First-principles data

HISS predicts that rhombohedral Ba2SiAl (R3m) (remark: doubtful: the cell's symmetry or starting geometry may have kept it from a lower structure) has a volume of 37.6 A^3/atom.